DFT results

Task: estimate the r2SCAN meta-GGA result for Sc₃La₂P₄As in Imm2.
Answer: density 4.427 g cm⁻³, avg. NN distance rNN 2.780 Å, unit cell dimension a 3.999 Å, lattice parameter b 5.736 Å, unit cell dimension c 20.00 Å and average distance between La and its 6 nearest neighbours 2.906 Å

Q: What does r2SCAN meta-GGA give for Al₄P₂BiSb in P4̄m2?
A: The density is 4.125 g cm⁻³, the avg. NN distance rNN is 2.491 Å, the unit cell dimension a is 4.137 Å, the unit cell dimension c is 11.78 Å and the mean first-shell distance ⟨R⟩ for the Al site is 2.500 Å.

Task: estimate the GGA-PBEsol result for hexagonal Gd₂O₂S in P3̄m1.
Answer: density 7.551 g cm⁻³, avg. NN distance rNN 2.402 Å, unit cell dimension a 3.818 Å, unit cell dimension c 6.595 Å and average distance from the Gd site to its 4 nearest neighbors 2.287 Å
Experiment gives Gd2O2S (P-3m1) a density of 7.3 g/cm³ (Tb-activated phosphor) and a = 3.851, c = 6.667 Å (hexagonal La2O3 type).

Q: What does r2SCAN meta-GGA give for Ga₄P₃N in R3m?
A: The density is 4.455 g cm⁻³, the avg. NN distance rNN is 2.204 Å, the unit cell dimension a is 3.706 Å, the unit cell dimension c is 36.27 Å and the average distance from the N site to its 4 nearest neighbors is 2.141 Å.

Q: What does r2SCAN meta-GGA give for V2TiSiC4 in P3m1?
A: The density is 4.072 g cm⁻³, the avg. NN distance rNN is 1.912 Å, the unit cell dimension a is 3.178 Å, the unit cell dimension c is 10.53 Å and the average distance from the V site to its 4 nearest neighbors is 1.944 Å.

Q: What does r2SCAN meta-GGA give for K₂PF₅ in I4mm?
A: The density is 2.619 g cm⁻³, the avg. NN distance rNN is 2.026 Å, the unit cell dimension a is 5.886 Å, the unit cell dimension c is 7.474 Å and the mean first-shell distance ⟨R⟩ for the F site is 1.796 Å.

Task: estimate the r2SCAN meta-GGA result for Ti₄Si₃Ge in Cm.
Answer: density 4.807 g cm⁻³, avg. NN distance rNN 2.478 Å, unit cell dimension a 7.078 Å, lattice parameter b 7.227 Å, unit cell dimension c 5.026 Å and conventional-cell β 110.6 °

Q: What does r2SCAN meta-GGA give for In₂YNaCl₆ in R3?
A: The density is 3.109 g cm⁻³, the avg. NN distance rNN is 2.756 Å, the unit cell dimension a is 7.498 Å, the unit cell dimension c is 18.24 Å and the average distance from the Y site to its 6 nearest neighbors is 2.638 Å.

Task: estimate the GGA-PBEsol result for Mn₇Co in Fm3̄m.
Answer: density 8.949 g cm⁻³, avg. NN distance rNN 2.441 Å, unit cell dimension a 6.905 Å and average distance from the Mn site to its 12 nearest neighbors 2.441 Å

Q: What does r2SCAN meta-GGA give for Al₃Ti₂Hf₂ in P6/mmm?
A: The density is 7.101 g cm⁻³, the avg. NN distance rNN is 2.705 Å, the unit cell dimension a is 5.234 Å, the unit cell dimension c is 5.260 Å and the average distance from the Ti site to its 15 nearest neighbors is 3.127 Å.

Q: What does r2SCAN meta-GGA give for Mn₄PtCo₃ in Im3̄m?
A: The density is 9.826 g cm⁻³, the avg. NN distance rNN is 2.532 Å, the unit cell dimension a is 5.848 Å and the average distance from the Pt site to its 8 nearest neighbors is 2.532 Å.

Task: estimate the r2SCAN meta-GGA result for Mg3ZnSi4As8 in P1.
Answer: density 3.836 g cm⁻³, avg. NN distance rNN 2.401 Å, unit cell dimension a 6.575 Å, lattice parameter b 6.833 Å, unit cell dimension c 8.191 Å and average distance between Mg and its 4 nearest neighbours 2.603 Å